AgAuPdSn in P3m1 was studied in SevenNet-0 (machine-learned potential), where its elastic constant C44 equals 7.10 GPa, its VRH Poisson's ratio equals 0.459, its polycrystalline longitudinal sound velocity equals 3.091 km/s, its aggregate shear-wave velocity V_S equals 0.853 km/s and its θ_D^el equals 108.4 K. Ag₃Cu₇ in R-3m, #166 was studied in EAM (force field), where its elastic constant C44 equals 31.42 GPa and its VRH Poisson's ratio equals 0.383. Within PET-OMat-S (machine-learned potential), HfZrAg₂ in Cmm2, #35 is found to have an elastic constant C44 of 72.73 GPa, a VRH Poisson's ratio of 0.304, a polycrystalline longitudinal sound velocity of 4.083 km/s, an aggregate shear-wave velocity V_S of 2.168 km/s and a θ_D^el of 265.9 K. ZnIn₂Se₄ (zinc indium selenide) in P-42m, #111 was studied in PET-OMat-S (machine-learned potential), where its elastic constant C44 equals 26.22 GPa, its VRH Poisson's ratio equals 0.274, its polycrystalline longitudinal sound velocity equals 3.378 km/s, its aggregate shear-wave velocity V_S equals 1.886 km/s and its θ_D^el equals 205.0 K. Within MACE-MPA-0 (machine-learned potential), Zr2TiNbN4 in P4mm is found to have an elastic constant C44 of 73.90 GPa, a VRH Poisson's ratio of 0.320, a polycrystalline longitudinal sound velocity of 7.687 km/s, an aggregate shear-wave velocity V_S of 3.955 km/s and a θ_D^el of 586.0 K. TlCuS in P4/nmm was studied in rVV10, where its elastic constant C44 equals 6.49 GPa and its VRH Poisson's ratio equals 0.384. Within PET-OMat-S (machine-learned potential), Ta₃Nb₅N₈ in P3m1, #156 is found to have an elastic constant C44 of 194.2 GPa and a VRH Poisson's ratio of 0.230. CdZnTe₂ in I-42d, #122 was studied in DFT-r2SCAN, where its elastic constant C44 equals 26.43 GPa, its VRH Poisson's ratio equals 0.312, its polycrystalline longitudinal sound velocity equals 3.523 km/s, its aggregate shear-wave velocity V_S equals 1.840 km/s and its θ_D^el equals 194.2 K. Hf₃Co₂Zn₃ in P-62m, #189 was studied in MACE-MPA-0 (machine-learned potential), where its elastic constant C44 equals 68.48 GPa, its VRH Poisson's ratio equals 0.311, its polycrystalline longitudinal sound velocity equals 4.219 km/s, its aggregate shear-wave velocity V_S equals 2.207 km/s and its θ_D^el equals 289.9 K. Within PET-MAD-S 1.6 (machine-learned potential), SrLa₄Ag₅ in P4/mmm, #123 is found to have an elastic constant C44 of 16.31 GPa, a VRH Poisson's ratio of 0.387, a polycrystalline longitudinal sound velocity of 2.939 km/s, an aggregate shear-wave velocity V_S of 1.264 km/s and a θ_D^el of 140.3 K. Hf₄ZrBN₄ in I4/m, #87 was studied in PET-MAD-S 1.6 (machine-learned potential), where its elastic constant C44 equals 128.8 GPa, its highest zone-center phonon frequency of the computed cell equals 669.6 cm-1, its ΔE_mix vs. I4/m Hf₅BN₄ and I4/m Zr₅BN₄ equals -4.671 meV per atom, its VRH Poisson's ratio equals 0.203, its polycrystalline longitudinal sound velocity equals 5.966 km/s and its aggregate shear-wave velocity V_S equals 3.644 km/s. Mg₄Sc₅Al in P4/mmm, #123 was studied in MACE-MPA-0 (machine-learned potential), where its elastic constant C44 equals 57.33 GPa, its VRH Poisson's ratio equals 0.257, its polycrystalline longitudinal sound velocity equals 6.156 km/s, its aggregate shear-wave velocity V_S equals 3.518 km/s and its θ_D^el equals 413.1 K. Fe₂NiGa in I4/mmm, #139 was studied in PET-OMat-S (machine-learned potential), where its elastic constant C44 equals 91.29 GPa and its VRH Poisson's ratio equals 0.355. Within MACE-MPA-0 (machine-learned potential), Ni4AgAl5 in P4/mmm is found to have an elastic constant C44 of 61.20 GPa, a VRH Poisson's ratio of 0.329, a polycrystalline longitudinal sound velocity of 5.834 km/s, an aggregate shear-wave velocity V_S of 2.944 km/s and a θ_D^el of 419.2 K. Within PET-MAD-S 1.6 (machine-learned potential), HfTiCu in P4/mmm, #123 is found to have an elastic constant C44 of 85.92 GPa, a VRH Poisson's ratio of 0.291, a polycrystalline longitudinal sound velocity of 4.434 km/s, an aggregate shear-wave velocity V_S of 2.406 km/s and a θ_D^el of 311.7 K. Within MACE-MPA-0 (machine-learned potential), SnGe4S2Se3 in R3m is found to have an elastic constant C44 of 18.56 GPa, a VRH Poisson's ratio of 0.302, a polycrystalline longitudinal sound velocity of 3.254 km/s, an aggregate shear-wave velocity V_S of 1.734 km/s and a θ_D^el of 201.4 K. Ba₄SrCa₃Te₈ in R-3m, #166 was studied in PET-MAD-S 1.6 (machine-learned potential), where its elastic constant C44 equals 26.94 GPa, its highest zone-center phonon frequency of the computed cell equals 183.0 cm-1, its ΔE_mix vs. R-3m BaSrTe₂ and R-3m BaCaTe₂ equals 3.421 meV per atom, its VRH Poisson's ratio equals 0.258, its polycrystalline longitudinal sound velocity equals 3.604 km/s and its aggregate shear-wave velocity V_S equals 2.057 km/s. Ti₄CuNi in P4/mmm, #123 was studied in EAM (force field) (remark: doubtful: it relaxed to a cell whose proportions differ from the given one's by over 8%), where its elastic constant C44 equals 78.98 GPa, its VRH Poisson's ratio equals 0.353, its polycrystalline longitudinal sound velocity equals 5.413 km/s, its aggregate shear-wave velocity V_S equals 2.577 km/s and its θ_D^el equals 345.9 K. Within PET-MAD-S 1.6 (machine-learned potential), Au2Sn3 in P63/mmc is found to have an elastic constant C44 of 13.45 GPa, a VRH Poisson's ratio of 0.404, a polycrystalline longitudinal sound velocity of 3.140 km/s, an aggregate shear-wave velocity V_S of 1.259 km/s and a θ_D^el of 146.6 K. RbNa₂Au₃Bi₂ in R-3m, #166 was studied in SevenNet-l3i5+D3(BJ) (machine-learned potential), where its elastic constant C44 equals 17.20 GPa, its VRH Poisson's ratio equals 0.328, its polycrystalline longitudinal sound velocity equals 2.287 km/s, its aggregate shear-wave velocity V_S equals 1.158 km/s and its θ_D^el equals 129.1 K. TiNi3Zn2 in P4/mmm was studied in MACE-MPA-0 (machine-learned potential), where its elastic constant C44 equals 86.66 GPa, its VRH Poisson's ratio equals 0.367, its polycrystalline longitudinal sound velocity equals 5.052 km/s, its aggregate shear-wave velocity V_S equals 2.313 km/s and its θ_D^el equals 332.7 K. NiRu₈ in I4/mmm, #139 was studied in PET-OMat-S (machine-learned potential), where its elastic constant C44 equals 216.4 GPa, its highest zone-center phonon frequency of the computed cell equals 236.8 cm-1, its VRH Poisson's ratio equals 0.256, its polycrystalline longitudinal sound velocity equals 6.445 km/s, its aggregate shear-wave velocity V_S equals 3.690 km/s and its θ_D^el equals 512.2 K. Mg₃V₂O₈ (magnesium orthovanadate) in R-3m, #166 was studied in DFT-r2SCAN, where its elastic constant C44 equals 72.01 GPa, its VRH Poisson's ratio equals 0.263, its polycrystalline longitudinal sound velocity equals 7.891 km/s, its aggregate shear-wave velocity V_S equals 4.476 km/s and its θ_D^el equals 667.3 K. CaPdBN in P4/nmm, #129 was studied in DFT-PBEsol, where its elastic constant C44 equals 62.30 GPa, its VRH Poisson's ratio equals 0.271, its polycrystalline longitudinal sound velocity equals 6.516 km/s, its aggregate shear-wave velocity V_S equals 3.652 km/s and its θ_D^el equals 512.2 K.